Calculations on Co_Mg in Mg3BiN [Pm-3m, no. 221] (at the defect's most favorable μ limit) with r2SCAN with HSE06 band edges yield an energy of defect formation with the Fermi level at the gap centre of 1.57 eV.

With r2SCAN+U, we obtain for a disordered solid solution of Zn(VxAl1−x)2O4 (x = 0.875) [I41/a, no. 88] a cell volume per atom of 10.5 Å^3/atom.